Computed values

According to r2SCAN meta-GGA, vacancy-mediated migration of Na in NbC (space group Fm-3m) (on Nb's site, paired with a vacancy of Nb) (remark: not checked against measurements) has a solute–vacancy binding energy (positive = attractive) of -0.12 eV.

At the HSE06 hybrid DFT level, a La–La defect pair (La(Hf)–La(Hf)) in zircon-type HfSiO₄ (charge -1, spin 1/2, about C2h symmetry, nucleus: O with 1 Si at 1.61 Å, 1 Hf at 2.16 Å and 1 La at 2.27 Å, 4.18 Å from the atom with the most spin, mean of 2 alike) shows a ¹⁷O HFC principal value Aii (lowest in magnitude) of 0.72 MHz, a ¹⁷O principal hyperfine coupling constant (middle by magnitude) of 0.74 MHz, a ¹⁷O A-tensor eigenvalue of largest magnitude of -24.8 MHz and a core-polarization contribution to the ¹⁷O isotropic hyperfine coupling constant of 7.20 MHz.

According to r2SCAN molecular dynamics, one impact of a neutral 5 eV O atom on monolayer of MoS2 (incident along the normal, aimed at a point 0.1 Å from the highest Mo atom, on a line that passes 1.77 Å from S at the top and 1.80 Å from S at the top, slab at 0 K) (remark: the total energy wasn't well conserved; one trajectory, not a mean) has an end-of-run kinetic energy of the non-escaping atoms at t = 565 fs of 3.90 eV, an end-of-run PE gain (after 565 fs) of 0.54 eV and a time-integrated power lost through damping to the surrounding solid at the end of the 565 fs trajectory of 1.12 eV.

According to TASK on r2SCAN+rVV10 geometries, 2H-WS₂:Os (P63/mmc, [Os] = 7.7×10²⁰ cm⁻³, 4.17% of W sites) (bulk layered crystal, periodic array of neutral dopants, at the undoped r2SCAN+rVV10 lattice, site symmetry mm2, no spin-orbit coupling) (remark: not checked against measurements; other states lie between the host-like edges) has an energy separation of filled and empty bands in the doped crystal at the calculated k-points of 0.604 eV.

At the r2SCAN+rVV10//rev-vdW-DF2 level, the reaction AlH3(N(CH3)3)* → AlH2(N(CH3)3)* + H* on Mo(110) precovered with 3.6 N(CH3)2 per nm² (1.12 nm² cell) (remark: the same calculation in rev-vdW-DF2 missed its lab check on clean surfaces' barriers; the layer rearranges into a higher form than its reference, and a lower one may exist; it may split as it lands) shows an activation energy (Ea) relative to the adsorbed reactant state of 0.06 eV.

According to LAK on r2SCAN geometries, an O atom (bonded to 1 Ga and 2 Zn; 2.69 Å from the defect) at an O vacancy with one H 4.3 Å away (charge +1; as H on metal; the missing O was bonded to 2 In and 1 Ga; the metals nearest to the vacant site are Ga at 1.9 Å, In at 2.4 Å, In at 2.9 Å, Zn at 3.3 Å and Zn at 4.0 Å) in reduced-density amorphous InGaZnO₄ (ρ = 4.75 g cm⁻³) (remark: such values missed their lab check; a learned potential made the glass) has a ¹⁷O quadrupolar coupling constant C_Q of -3.89 MHz.

According to r2SCAN meta-GGA, a vacancy–Al defect pair (V(N)–Al(B)) in h-BN (space group P6₃/mmc) (at the measured lattice, charge +1, atom: Al with 3 N at 1.77 to 2.14 Å, part of the defect) (remark: the vacancy's electrons may be shared out unevenly) has a ground-state partial charge on aluminum from Bader analysis of 2.30 e.

At the r2SCAN+rVV10 with PBEsol's Born charges and ε∞ level, anatase TiO₂ with 4 Ti replaced by V and 1 Ti vacancy per 12 f.u. (lowest arrangement found, stress-free, space group P1, the ideal anatase cell's axes a ≤ b, single domain at 0 K and fixed strain) (remark: this method missed its lab check; the cell is polar, so this may be a frozen ferroelectric's response) shows a smallest eigenvalue of the static dielectric tensor of 23.8, an intermediate principal static dielectric constant of 45.5 and a maximum static dielectric eigenvalue ε_max of 70.9.

According to transition-state theory on HSE06-D3(BJ)//r2SCAN+rVV10, the ligand transfer O* + COF2 → O-COF* + F*, which hands F to a top Zr atom (originally bonded to 6 O) on bare monoclinic ZrO2(-111) (1.33 nm² cell) (remark: not checked against measurements; a higher saddle may lie on the way; a lower path may exist; the ligand ends on another atom; the saddle covers only a later part of the step) has a log10 of the rate coefficient in s⁻¹ for crossing the activation barrier from the adsorbed state, 150 °C of 9.2, a log10 of the rate coefficient in s⁻¹ for crossing the activation barrier from the adsorbed state, 250 °C of 9.7 and a log10 of the rate coefficient in s⁻¹ for crossing the activation barrier from the adsorbed state, 350 °C of 10.1.

At the r2SCAN meta-GGA level, an O atom (neighbours Zn at 1.90 Å (which has 4 O), Zn at 1.95 Å (4 O), In at 2.20 Å (5 O), In at 2.32 Å (6 O); 2.52 Å from the defect) at an O vacancy with one H 3.4 Å away (charge -1; as H on metal; the missing O was bonded to 1 In, 1 Ga and 2 Zn; the metals nearest to the vacant site are In at 1.4 Å, In at 2.1 Å, In at 2.1 Å, Zn at 3.0 Å and Ga at 3.4 Å) in amorphous In-Ga-Zn-O (In:Ga:Zn = 4:2:3) (remark: such values missed their lab check; a learned potential made the glass; metals trap two of the electrons, and in HSE06 such forms are almost never as stable as charge +1) shows a ¹⁷O quadrupolar coupling constant C_Q of -1.79 MHz and an asymmetry parameter of the nuclear quadrupole interaction of 0.30.

According to r2SCAN meta-GGA, an O atom (bonded to 4 In; 2.56 Å from the defect) at interstitial H (charge -1; as H on metal; nearest metals In at 1.8 Å, In at 1.9 Å, Zn at 2.9 Å, In at 3.0 Å and In at 3.2 Å) in indium zinc oxide (amorphous, 2 In per 1 Zn) (remark: not checked against measurements; a learned potential made the glass; usually not the lowest form at this charge; without the cell's charged background, about 0.2 eV higher per unit of positive charge; with the core hole its sign may differ) has an initial-state contribution to the O 1s binding energy shift from the average over O atoms in the defect-free film of 0.01 eV and an initial-state chemical shift of the O 1s XPS binding energy from the same atom's defect-free value of -0.01 eV.

At the r2SCAN on HSE06 geometries level, Ga on Mg's site next to Ti on Mg's site in MgO (space group Fm-3m) (charge -1, spin 1, about C2v symmetry, nucleus: Ga with 6 O at 2.18 to 2.43 Å, part of the defect, 2.74 Å from the atom with the most spin) (remark: the isotropic part lacks core polarization; in a test radical the isotropic part was over 25% off the all-electron value) shows a ⁶⁹Ga isotropic hyperfine coupling of -475 MHz and a ⁶⁹Ga anisotropic hyperfine parameter b (A∥ = a + 2b) of 2.37 MHz.

According to TASK, a Si vacancy with added H near the interface of Si₂N₂O on Si(001) (3.5 Å into the Si from interface 1) (remark: one site in one model; one charge is only metastable; a broken-symmetry spin state; the same calculation in HSE06 missed its lab check) has a trap energy ET − EV for the +1/0 transition, referenced to the Si valence band of -0.22 eV.

According to rev-vdW-DF2, an ordered monolayer of the carboxylic acid C13H23F3O2 (R-COOH → RCOO* + ½ H2, R = 12,12,12-trifluorododecyl) on clean Al(111) (4.84 molecules per nm², 1 per cell) (remark: this kind of calculation missed its lab check; such tilts were far too large) has a tilt angle of the tails relative to the surface normal of 34 °.

At the rev-vdW-DF2 level, CH₃OH* → CH₃O* + H* on Cp-precovered Rh(111) (1.9 Cp/nm²) (1.57 nm² cell) (remark: not checked against measurements) shows a reaction energy at infinite separation of the adsorbed species of -0.12 eV.

According to DD-PBE0 on HSE06 geometries, a Zr–S defect pair (Zr(Si)–S(O)) in quartz (SiO₂) (space group P3₂21) (charge -1, spin 1/2, about C1 symmetry, nucleus: Si with 3 O at 1.63 Å and 1 S at 2.02 Å, 3.37 Å from the atom with the most spin) has a Voronoi spin population of the atom of 0.047 electrons.

According to optB88-vdW//rev-vdW-DF2, the reaction CH3OH* → CH3* + OH* on Ir(111) precovered with 1.9 (MeCp) per nm² (1.61 nm² cell) (remark: not checked against measurements) has a reaction energy at infinite separation of the adsorbed species of -0.30 eV.

According to r2SCAN + T-matrix and Boltzmann transport, an Ir-on-Ga substitution (Ir(Ga)) in cubic GaAs (charge +1, 1 unpaired electron, no free-carrier scattering, 1e20 defects/cm³) (remark: this method missed its lab check on dopants that give free carriers; leaves out scattering by the defect's spin or reorientation; rough, as its electronic state depends on the k-points) has a LTC at 300 K with the defect modelled solely by its mass difference ΔM of 26.1 W/mK.

According to PBEsol ΔSCF on r2SCAN+rVV10 geometries, a Mo atom (bonded to 6 F, and to O of the surface) of intact adsorbed MoF6 on bare wurtzite ZnO(10-10) (coverage 0.75 per nm²) (remark: its lab check passed, but had no case like this; its calibration, in a metal, may not carry over; at best metastable, as a reacted form is lower; a bond of the surface opens; less sure, as electrons probably drifted into a level that the hole pulls down; functionals disagree widely; less sure for a transition metal in a compound) has a BE(Mo 3d5/2) relative to E_vac of the surface prior to adsorption (single-line experimental calibration) of 238.41 eV.

At the HSE06 on r2SCAN+rVV10 geometries level, HfO₂ (polar orthorhombic Pca2₁) doped with Mg on 6.25% of the cation sublattice and charge-balanced by vacancies on 3.12% of O sites ((111) film at -2% biaxial strain, one quasi-random Hf30Mg2O62 cell) (remark: not checked against measurements) shows a theoretical VBM–CBM gap (counting any defect levels) of 5.5 eV.

According to r2SCAN+rVV10, the reaction Zn-O + HCl → Zn-Cl + H-O of one molecule with one Zn-O bond in non-crystalline ZnSnO₃ (at one 2 Å bond picked for a low transition state and for a low product, with the attacked Zn bonded to 4 O, and the leaving O to 1 Zn and 2 Sn at angles of 102° and 117° to the bond) (remark: a learned potential made the glass) has a theoretical band gap Eg at Γ of the pristine host (no molecule present) of 1.22 eV.

At the PBEsol ΔSCF on r2SCAN+rVV10 geometries level, a C atom (in C8H24HfN4; bonded to 3 H and N; C-N 1.48 Å; one of 2 alike) of reacted Hf(NMe2)4 (turned into C8H24ClHfN4 (with Cl from the slab, on Ge)) on dimerized Ge(100) (2×1) with a monolayer of Cl, one on each dimer atom (coverage 0.78 per nm²) (remark: its lab check passed, but had no case like this; other products may be lower) shows a BE(C 1s) relative to E_vac of the surface prior to adsorption (single-line experimental calibration) of 290.50 eV.

According to LAK on r2SCAN geometries, an O atom (bonded to 1 Ga and 2 Zn at 1.81 to 1.96 Å) in amorphous Ga-Zn oxide (Ga:Zn = 1:1) (defect-free, quenched sample 3) (remark: such values missed their lab check; a learned potential made the glass) has a ¹⁷O quadrupolar coupling constant C_Q of 4.60 MHz.

At the r2SCAN+rVV10 level, WF6 adsorbed on hydroxylated α-Al2O3(0001), with 5.1 terminal OH and 5.1 bridging OH per nm² (coverage 0.73 per nm², intact) (remark: at best metastable, as a reacted form is lower in r2SCAN+rVV10) shows a minimum W-O distance between adsorbate W and surface O of 2.03 Å, a minimum F-Al distance between adsorbate F and surface Al of 1.84 Å, a min. d(H···F), H-bond with surface O-H as the donor of 2.14 Å and a largest W-F bond length change, adsorbed minus free molecule of 0.284 Å.